DFT-PBEsol predicts that Pd_6 on θ-TaN(0001) terminated by 1 ML NH at the next N sites (lowest-energy structure found, unreacted with the surface) (remark: the same calculation in r2SCAN+rVV10 missed its lab check; a larger cell may hold a lower, longer shape; an idealized termination) has an island binding energy per atom with respect to well-separated adatoms (> 0 if bound) of 1.29 eV, a detachment energy of one atom to an isolated adatom of 1.82 eV, an energy per atom relative to the bulk metal of 1.85 eV, an E$_{b}$/n relative to isolated gas-phase atoms (positive = bound) of 2.60 eV and an energy to split into supported clusters of 3 and 3 atoms of 3.12 eV.
RPBE gives a 6-atom Fe cluster on Co(0001) (lowest form found, unreacted with the surface) (remark: the same calculation in r2SCAN+rVV10 missed its lab check) an island binding energy per atom with respect to well-separated adatoms (> 0 if bound) of 0.31 eV, a detachment energy of one atom to an isolated adatom of 0.43 eV, an energy per atom relative to the bulk metal of 0.53 eV, an E$_{b}$/n relative to isolated gas-phase atoms (positive = bound) of 3.74 eV, an energy to split into supported clusters of 4 and 2 atoms of 0.76 eV and an energy to split into supported clusters of 3 and 3 atoms of 0.71 eV.
rev-vdW-DF2 predicts that a 5-atom Sb nanocluster on the Si(100)-(2×1) surface whose dimer atoms are each terminated by one H (lowest-energy structure found, unreacted with the surface) (remark: the same calculation in r2SCAN+rVV10 missed its lab check; rests on an intact structure that is metastable against reacting with the surface) has an island binding energy per atom with respect to well-separated adatoms (> 0 if bound) of 1.90 eV, a detachment energy of one atom to an isolated adatom of 1.36 eV and an energy to split into supported clusters of 3 and 2 atoms of 2.23 eV.
DFT-PBEsol gives a cluster of 5 Sb atoms on the clean β-Si$_{3}$N$_{4}$(0001) surface (lowest-energy structure found, unreacted with the surface) (remark: the same calculation in r2SCAN+rVV10 missed its lab check; the surface is metastable, as it has a lower form) an island binding energy per atom with respect to well-separated adatoms (> 0 if bound) of 0.62 eV, a detachment energy of one atom to an isolated adatom of -0.48 eV and an E$_{b}$/n relative to isolated gas-phase atoms (positive = bound) of 3.92 eV.
DFT-PBEsol predicts that Mg5 supported on trimethylsilylated α-cristobalite SiO$_{2}$(101) with OSiMe3 and OH surface densities of 2.4 and 2.4 nm⁻², respectively (lowest-energy structure found, unreacted with the surface) (remark: the same calculation in r2SCAN+rVV10 missed its lab check; an atom lies within the surface; may include a change of the surface itself; includes the cost of raising sunken adatoms to the surface; rests on an intact structure that is metastable against reacting with the surface) has an island binding energy per atom with respect to well-separated adatoms (> 0 if bound) of 0.40 eV.
DFT-PBEsol predicts that the TiN(100)-supported Zn_6 cluster (bare support) (lowest-energy structure found, unreacted with the surface) (remark: the same calculation in r2SCAN+rVV10 missed its lab check; a larger cell may hold a lower, longer shape) has an island binding energy per atom with respect to well-separated adatoms (> 0 if bound) of 0.63 eV, a detachment energy of one atom to an isolated adatom of 1.11 eV, an energy per atom relative to the bulk metal of 0.63 eV, an E$_{b}$/n relative to isolated gas-phase atoms (positive = bound) of 0.95 eV, an energy to split into supported clusters of 4 and 2 atoms of 1.34 eV and an energy to split into supported clusters of 3 and 3 atoms of 1.71 eV.
r²SCAN+rVV10 predicts that Co_5 on bare wz-ZnO(10$\bar{1}$0) (lowest-energy structure found, unreacted with the surface) (remark: this method missed its lab check; rests on an intact structure that is metastable against reacting with the surface) has an island binding energy per atom with respect to well-separated adatoms (> 0 if bound) of 0.79 eV, a detachment energy of one atom to an isolated adatom of 1.16 eV, an E$_{b}$/n relative to isolated gas-phase atoms (positive = bound) of 3.27 eV and an energy to split into supported clusters of 3 and 2 atoms of 1.32 eV.
DFT-PBEsol gives Re6 adsorbed on single-layer 1T-PtSe$_{2}$ (lowest-energy structure found, unreacted with the surface) (remark: the same calculation in r2SCAN+rVV10 missed its lab check; rests on an intact structure that is metastable against reacting with the surface) an island binding energy per atom with respect to well-separated adatoms (> 0 if bound) of 2.98 eV, a detachment energy of one atom to an isolated adatom of 5.26 eV, an energy per atom relative to the bulk metal of 2.79 eV, an E$_{b}$/n relative to isolated gas-phase atoms (positive = bound) of 6.00 eV and an energy to split into supported clusters of 3 and 3 atoms of 6.59 eV.
rev-vdW-DF2 gives a cluster of 6 Re atoms on a MoTe$_{2}$ monolayer (lowest-energy structure found, unreacted with the surface) (remark: the same calculation in r2SCAN+rVV10 missed its lab check; an atom lies within the surface; includes the cost of raising sunken adatoms to the surface; rests on an intact structure that is metastable against reacting with the surface) an island binding energy per atom with respect to well-separated adatoms (> 0 if bound) of 0.27 eV and a detachment energy of one atom to an isolated adatom of 2.04 eV.
RPBE gives the RuO$_{2}$(110)-supported Fe_2 cluster (bare support) (lowest-energy structure found, unreacted with the surface) (remark: the same calculation in r2SCAN+rVV10 missed its lab check; the slab's magnetism may be an artefact) an island binding energy per atom with respect to well-separated adatoms (> 0 if bound) of -0.05 eV, a detachment energy of one atom to an isolated adatom of -0.10 eV, an energy per atom relative to the bulk metal of 0.98 eV and an E$_{b}$/n relative to isolated gas-phase atoms (positive = bound) of 3.29 eV.
DFT-PBEsol predicts that a 5-atom Nb cluster on monolayer WSe2 (lowest form found, unreacted with the surface) (remark: the same calculation in r2SCAN+rVV10 missed its lab check; the intact adatom is only metastable; the program warned about an electronic state) has an island binding energy per atom with respect to well-separated adatoms (> 0 if bound) of 2.82 eV and a detachment energy of one atom to an isolated adatom of 4.17 eV.
DFT-PBEsol gives W_2 cluster on the clean m-ZrO$_{2}$($\bar{1}$11) surface (lowest-energy structure found, unreacted with the surface) (remark: the same calculation in r2SCAN+rVV10 missed its lab check; rests on an intact structure that is metastable against reacting with the surface) an island binding energy per atom with respect to well-separated adatoms (> 0 if bound) of 1.46 eV, a detachment energy of one atom to an isolated adatom of 2.93 eV, an energy per atom relative to the bulk metal of 4.29 eV and an E$_{b}$/n relative to isolated gas-phase atoms (positive = bound) of 4.86 eV.
DFT-PBEsol predicts that Cu_3 cluster on the clean m-WO$_{3}$(001) surface (lowest-energy structure found, unreacted with the surface) (remark: the same calculation in r2SCAN+rVV10 missed its lab check) has an island binding energy per atom with respect to well-separated adatoms (> 0 if bound) of -0.44 eV, a detachment energy of one atom to an isolated adatom of -0.47 eV, an energy per atom relative to the bulk metal of 0.98 eV and an E$_{b}$/n relative to isolated gas-phase atoms (positive = bound) of 3.10 eV.
r²SCAN+rVV10 predicts that Cu_2 on OH-covered monoclinic HfO$_{2}$($\bar{1}$11) (terminal OH: 2.3 nm⁻², bridging OH: 2.3 nm⁻²) (lowest-energy structure found, unreacted with the surface) (remark: this method missed its lab check) has an island binding energy per atom with respect to well-separated adatoms (> 0 if bound) of 0.96 eV and a detachment energy of one atom to an isolated adatom of 1.93 eV.
rev-vdW-DF2 gives the GaN(10$\bar{1}$0)-supported Mn_2 cluster (bare support) (lowest-energy structure found, unreacted with the surface) (remark: the same calculation in r2SCAN+rVV10 missed its lab check; the intact adatom is only metastable) an island binding energy per atom with respect to well-separated adatoms (> 0 if bound) of 0.19 eV and a detachment energy of one atom to an isolated adatom of 0.38 eV.
r²SCAN+rVV10 predicts that a 3-atom tantalum cluster on oxygen-covered W(110) (1/2 monolayer, three-fold hollows, 2×1) (putative ground state, reactive adsorption included) (remark: this method missed its lab check; it reacts with the surface, and a lower structure may well be missing) has an island binding energy per atom with respect to well-separated adatoms (> 0 if bound) of 1.17 eV, an energy per atom relative to the bulk metal of 0.07 eV and an E$_{b}$/n relative to isolated gas-phase atoms (positive = bound) of 8.24 eV.
DFT-PBEsol gives a 5-atom Bi cluster on bare TiC(100) (lowest form found, unreacted with the surface) (remark: the same calculation in r2SCAN+rVV10 missed its lab check; a larger cell may hold a lower, longer shape) an island binding energy per atom with respect to well-separated adatoms (> 0 if bound) of 0.55 eV, a detachment energy of one atom to an isolated adatom of 0.50 eV, an E$_{b}$/n relative to isolated gas-phase atoms (positive = bound) of 3.21 eV and an energy to split into supported clusters of 3 and 2 atoms of 0.18 eV.
r²SCAN+rVV10 predicts that Ir(111)-supported Re5 cluster (lowest-energy structure found, unreacted with the surface) (remark: this method missed its lab check) has an island binding energy per atom with respect to well-separated adatoms (> 0 if bound) of 1.01 eV, a detachment energy of one atom to an isolated adatom of 1.58 eV, an energy per atom relative to the bulk metal of 1.40 eV, an E$_{b}$/n relative to isolated gas-phase atoms (positive = bound) of 6.56 eV and an energy to split into supported clusters of 3 and 2 atoms of 2.03 eV.
rev-vdW-DF2 predicts that a 3-atom Bi cluster on bare rutile TiO2(110) (lowest form found, unreacted with the surface) (remark: the same calculation in r2SCAN+rVV10 missed its lab check; depends on the slab's thickness) has an island binding energy per atom with respect to well-separated adatoms (> 0 if bound) of 1.26 eV, a detachment energy of one atom to an isolated adatom of 2.11 eV and an E$_{b}$/n relative to isolated gas-phase atoms (positive = bound) of 2.37 eV.
HSE06+D3(BJ)//r²SCAN+rVV10 predicts that the InP(110)-supported Mg_2 cluster (bare support) (lowest-energy structure found, unreacted with the surface) (remark: the same calculation in r2SCAN+rVV10 missed its lab check; the intact adatom is only metastable; the flat form isn't level) has an island binding energy per atom with respect to well-separated adatoms (> 0 if bound) of -0.22 eV and a detachment energy of one atom to an isolated adatom of -0.44 eV.